Simulation summary

1. amorphous InGaZnO₄, 12 non-hydroxyl O atoms (those within 4 Å of the defect) at interstitial H (charge +1; as a hydroxyl; nearest metals In at 2.5 Å, In at 2.7 Å, In at 2.7 Å, Ga at 2.7 Å and Ga at 2.8 Å): DFT (r2SCAN) (remark: not checked against measurements; a learned potential made the glass; without the cell's charged background, about 0.2 eV higher per unit of positive charge) mean initial-state O 1s binding-energy shift (relative to the same atoms without the defect) 0.14 eV
2. amorphous InGaZn₄O₇ with an amorphous Al₂O₃ overlayer, model's 2 O atoms bonded to two Al and one Ga in the amorphous Al2O3 in a stack: PBEsol on HSE06 geometries (remark: atoms' shifts narrowly missed their lab check; one small model of the interface; includes this model's interface dipole) mean initial-state O 1s binding-energy shift (relative to the mean line inside the amorphous InGaZn4O7) 0.02 eV, lowest initial-state O 1s binding-energy shift (relative to the mean line inside the amorphous InGaZn4O7) -0.08 eV, highest initial-state O 1s binding-energy shift (relative to the mean line inside the amorphous InGaZn4O7) 0.12 eV
3. amorphous InGaZnO_x (In/Ga/Zn molar ratio 2/2/1), 12 non-hydroxyl O atoms (those within 4 Å of the defect) at interstitial H (charge -1; as a hydroxyl; nearest metals Ga at 2.4 Å, In at 2.6 Å, In at 2.7 Å, In at 3.2 Å and In at 3.2 Å): DFT (r2SCAN) (remark: not checked against measurements; a learned potential made the glass; metals trap two of the electrons, and in HSE06 such forms are almost never as stable as charge +1; includes a lasting rearrangement of the glass; without the cell's charged background, about 0.2 eV higher per unit of positive charge) mean initial-state O 1s binding-energy shift (relative to the same atoms without the defect) -0.04 eV
4. amorphous InGaZnO_x (In/Ga/Zn molar ratio 10/1/1), 12 O atoms (those within 4 Å of the defect) at interstitial H (charge -1; as H on metal; nearest metals In at 1.8 Å, In at 2.1 Å, Ga at 2.9 Å, In at 3.6 Å and In at 3.7 Å): DFT (r2SCAN) (remark: not checked against measurements; a learned potential made the glass; usually not the lowest form at this charge; without the cell's charged background, about 0.2 eV higher per unit of positive charge) mean initial-state O 1s binding-energy shift (relative to the same atoms without the defect) -0.15 eV
5. amorphous indium-gallium oxide (3:1 In:Ga), 12 O atoms (those within 4 Å of the defect) at interstitial H (charge -1; as H on metal; nearest metals In at 1.8 Å, In at 1.9 Å, Ga at 2.8 Å, Ga at 3.0 Å and Ga at 3.7 Å): DFT (r2SCAN) (remark: not checked against measurements; a learned potential made the glass; usually not the lowest form at this charge; without the cell's charged background, about 0.2 eV higher per unit of positive charge) mean initial-state O 1s binding-energy shift (relative to the same atoms without the defect) -0.14 eV
6. amorphous gallium-zinc oxide (1:5 Ga:Zn), 15 O atoms (those within 4 Å of the defect) at an O vacancy holding one H (charge -1; as H on metal; the missing O was bonded to 4 Zn; nearest metals Zn at 1.4 Å, Zn at 1.6 Å, Zn at 1.8 Å, Zn at 2.2 Å and Zn at 3.6 Å): DFT (r2SCAN) (remark: not checked against measurements; a learned potential made the glass; metals trap two of the electrons, and in HSE06 such forms are almost never as stable as charge +1; without the cell's charged background, about 0.2 eV higher per unit of positive charge) mean initial-state O 1s binding-energy shift (relative to the same atoms without the defect) -0.09 eV
7. amorphous Ga₂O₃, 11 non-hydroxyl O atoms (those within 4 Å of the defect) at interstitial H (charge -1; as a hydroxyl; nearest metals Ga at 2.4 Å, Ga at 2.5 Å, Ga at 2.5 Å, Ga at 2.6 Å and Ga at 2.9 Å): DFT (r2SCAN) (remark: not checked against measurements; a learned potential made the glass; metals trap two of the electrons, and in HSE06 such forms are almost never as stable as charge +1; without the cell's charged background, about 0.2 eV higher per unit of positive charge) mean initial-state O 1s binding-energy shift (relative to the same atoms without the defect) -0.06 eV
8. amorphous indium-gallium oxide (1:1 In:Ga), 11 O atoms (those within 4 Å of the defect) at an O vacancy (charge +2; the missing O was bonded to 2 In and 1 Ga; nearest metals Ga at 2.5 Å, In at 2.5 Å, In at 2.6 Å, Ga at 2.7 Å and In at 3.4 Å): DFT (r2SCAN) (remark: not checked against measurements; a learned potential made the glass; without the cell's charged background, about 0.2 eV higher per unit of positive charge) mean initial-state O 1s binding-energy shift (relative to the same atoms without the defect) 0.03 eV
9. amorphous indium-gallium oxide (1:2 In:Ga), 13 non-hydroxyl O atoms (those within 4 Å of the defect) at interstitial H (charge -1; as a hydroxyl; nearest metals Ga at 2.3 Å, Ga at 2.5 Å, In at 2.7 Å, Ga at 2.9 Å and In at 3.1 Å): DFT (r2SCAN) (remark: not checked against measurements; a learned potential made the glass; metals trap two of the electrons, and in HSE06 such forms are almost never as stable as charge +1; without the cell's charged background, about 0.2 eV higher per unit of positive charge) mean initial-state O 1s binding-energy shift (relative to the same atoms without the defect) -0.03 eV
10. amorphous indium-zinc oxide (1:1 In:Zn), 11 O atoms (those within 4 Å of the defect) at an O vacancy (charge 0; the missing O was bonded to 3 In and 1 Zn; nearest metals In at 2.0 Å, In at 2.4 Å, Zn at 2.6 Å, In at 2.8 Å and Zn at 3.4 Å): DFT (r2SCAN) (remark: not checked against measurements; a learned potential made the glass) mean initial-state O 1s binding-energy shift (relative to the same atoms without the defect) -0.14 eV
11. amorphous InGaZnO_x (In/Ga/Zn molar ratio 1/3/6), 11 non-hydroxyl O atoms (those within 4 Å of the defect) at interstitial H (charge -1; as a hydroxyl; nearest metals Zn at 2.5 Å, Ga at 2.5 Å, In at 2.6 Å, Zn at 2.6 Å and Zn at 2.9 Å): DFT (r2SCAN) (remark: not checked against measurements; a learned potential made the glass; metals trap two of the electrons, and in HSE06 such forms are almost never as stable as charge +1; includes a lasting rearrangement of the glass; without the cell's charged background, about 0.2 eV higher per unit of positive charge) mean initial-state O 1s binding-energy shift (relative to the same atoms without the defect) -0.15 eV
12. amorphous indium-gallium oxide (2:1 In:Ga), 13 O atoms (those within 4 Å of the defect) at an O vacancy (charge 0; the missing O was bonded to 1 In and 2 Ga; nearest metals In at 1.7 Å, Ga at 1.8 Å, Ga at 2.5 Å, Ga at 3.3 Å and In at 3.4 Å): DFT (r2SCAN) (remark: not checked against measurements; a learned potential made the glass; includes a lasting rearrangement of the glass) mean initial-state O 1s binding-energy shift (relative to the same atoms without the defect) -0.02 eV